Computed values

Calculations on an adsorbed Ti adatom on a free-standing pentagonal PdSe₂ sheet one layer thick with r2SCAN+rVV10+SOC (remark: an unsure charge correction; such values missed their lab check) yield an E(-1/-2) - E_VBM of 2.19 eV, an E_CBM - E(-1/-2) of -0.58 eV and a (-1/-2) transition level referenced to vacuum of -3.42 eV.
With r2SCAN+rVV10, we obtain for one Hf atom on free-standing graphene with a 21.8° tilt boundary of pentagons and heptagons (where it lands, in a periodic sheet of 96 atoms) a work function on the side with the atom of 4.16 eV.